DFT results

With transition-state theory with Eckart tunneling on ωB97M-V//ωB97X-D3(BJ), we obtain for the gas-phase silylation TiCpCl3 + SiH4 → Ti(SiH3)Cl3 + CpH (remark: not checked against measurements) a decadic logarithm of the reaction rate constant in cm³ per molecule per second at 100 °C in the high-pressure limit of -52.1, a decadic logarithm of the reaction rate constant in cm³ per molecule per second at 200 °C in the high-pressure limit of -44.0, a decadic logarithm of the reaction rate constant in cm³ per molecule per second at 300 °C in the high-pressure limit of -38.7 and a decadic logarithm of the reaction rate constant in cm³ per molecule per second at 400 °C in the high-pressure limit of -35.0.

Calculations on the gas-phase addition of SiH4 to MoO2Cl2 to form Mo(SiH3O)(OH)Cl2 with transition-state theory with Eckart tunneling on CCSD(T)//ωB97X-D3(BJ) (remark: not checked against measurements; needs a change of spin, so may be far slower; may be far slower at low pressure; a path in another spin may be far faster; its basis overbinds saddles with such heavy atoms, so the barrier is probably too low) yield a log10 k_HPL (singlet pathway, T = 100 °C, k in cm³/molecule/s) of -36.4, a log10 k_HPL (singlet pathway, T = 200 °C, k in cm³/molecule/s) of -31.7, a log10 k_HPL (singlet pathway, T = 300 °C, k in cm³/molecule/s) of -28.6 and a log10 k_HPL (singlet pathway, T = 400 °C, k in cm³/molecule/s) of -26.3.

Calculations on the gas-phase reaction HfCpCl3 + cyclo[OSiH2OSiH2OSiH2] → Hf(OSiH2OSiH2OSiH2(cyclo[CHCHCHCHCH]))Cl3 (second reactant: a molecular model of a siloxane ring of three Si; surface modeled: silica) with transition-state theory with Eckart tunneling on r²SCAN-D4//ωB97X-D3(BJ) (remark: not checked against measurements) yield a decadic logarithm of the reaction rate constant in cm³ per molecule per second at 100 °C in the high-pressure limit of -40.7, a decadic logarithm of the reaction rate constant in cm³ per molecule per second at 200 °C in the high-pressure limit of -35.5, a decadic logarithm of the reaction rate constant in cm³ per molecule per second at 300 °C in the high-pressure limit of -32.1 and a decadic logarithm of the reaction rate constant in cm³ per molecule per second at 400 °C in the high-pressure limit of -29.6.

With transition-state theory with Eckart tunneling on r²SCAN-D4//ωB97X-D3(BJ), we obtain for the gas-phase oxidative-addition pathway from Ni(PF3)3 + NH3 to NiH(NH2)(PF3)3 (remark: the same calculation in ωB97M-V missed its lab check on rates; needs a change of spin, so may be far slower; may be far slower at low pressure; a path in another spin may be far faster) a log10 of the high-pressure-limit rate constant (cm³ molecule⁻¹ s⁻¹) for the triplet pathway at 100 °C of -46.2, a log10 of the high-pressure-limit rate constant (cm³ molecule⁻¹ s⁻¹) for the triplet pathway at 200 °C of -39.2, a log10 of the high-pressure-limit rate constant (cm³ molecule⁻¹ s⁻¹) for the triplet pathway at 300 °C of -34.5 and a log10 of the high-pressure-limit rate constant (cm³ molecule⁻¹ s⁻¹) for the triplet pathway at 400 °C of -31.1.